{"compound": "monoclinic ordered Hf0.5Ti0.5S2", "space_group": "P2_1/m", "method": "r²SCAN", "remark": "doubtful", "hole effective mass (harmonic mean over directions) [m_e]": 0.659}
{"compound": "hexagonal CoPt", "space_group": "P6_3/mmc", "system": "spins alternating (10-10) planes", "measured": "CoPt (tetragonal, P4/mmm): saturation moment per atom 1.18 μB", "method": "GGA-PBEsol", "net magnetization [μB/atom]": 0.00}
{"compound": "rhombohedral MgI2", "space_group": "R-3m", "system": "+3% biaxial strain in the (0001) plane, other dimensions held", "method": "PET-OMat-S+D3(BJ) (machine-learned potential)", "energy relative to the unstrained structure [meV per atom]": 11.12, "average in-plane stress (σ_xx + σ_yy)/2 (tensile > 0) [GPa]": 1.627}
{"compound": "monoclinic ZrWAs2O2", "space_group": "Cm", "method": "GGA-PBE", "mass per unit volume [g/cm^3]": 6.247, "mean NN distance [Å]": 2.145, "unit cell dimension a [Å]": 17.99, "b lattice parameter [Å]": 3.764, "length of lattice vector c [Å]": 7.514, "β (conventional cell) [deg]": 107.3}
{"compound": "monoclinic In6AlAs7", "space_group": "Cm", "system": "-1.6% uniaxial strain along [100]", "method": "PBEsol+D3", "remark": "doubtful: the gap is so narrow that the bands may be crossed or inverted", "calculated electronic band gap [eV]": 0.03}
{"compound": "orthorhombic Cd2ZnS2Se", "space_group": "Imm2", "system": "-1.6% biaxial strain in the (010) plane", "method": "Stillinger-Weber (force field)", "V/N [Å³ per atom]": 23.6}
{"compound": "monoclinic AgAlTe2", "space_group": "Pm", "method": "GGA-PBE", "remark": "doubtful: it includes the strain energy of another functional's geometry", "enthalpy of formation [eV/atom]": 0.00}
{"compound": "trigonal AuAsPF", "space_group": "P3m1", "system": "on the lattice of AuSbPF", "method": "PBE+D3(BJ)", "near-Fermi-level density of states (DOS, window half-width ≈ 0.2 eV) [states/eV per atom]": 0.643, "average v_F [10⁵ m/s]": 3.306}
{"compound": "monoclinic ordered Cd0.75Hg0.25Te", "space_group": "Pm", "method": "Stillinger-Weber (force field)", "V/N [Å³ per atom]": 33.9}
{"compound": "PtMoSe4", "space_group": "P3m1", "method": "rev-vdW-DF2", "calculated electronic band gap [eV]": 0.00}
{"compound": "rhombohedral Li2SnWS6", "space_group": "R3", "method": "GGA-PBE", "m_e* [m_e]": 0.32}
{"compound": "trigonal Ga2CS", "space_group": "P3m1", "method": "PET-OMAD-S (machine-learned potential)", "frequency of the lowest Γ-point optical mode (negative values denote imaginary frequencies) [1/cm]": 104.3}